DFT results

r2SCAN meta-GGA predicts that Ba3Sr3As4P2 (space group P-62m, no. 189) has a volume of 32.8 Å³/atom. r2SCAN+D3(BJ) predicts that AuCN (space group P6mm, no. 183) has a volume of 16.4 Å³/atom. r2SCAN meta-GGA gives ordered K0.5Rb0.5MgP (space group P4mm, no. 99) a volume of 25.9 Å³/atom. r2SCAN meta-GGA predicts that Mg2YAs2 (space group P-3m1, no. 164) has a volume of 22.2 Å³/atom.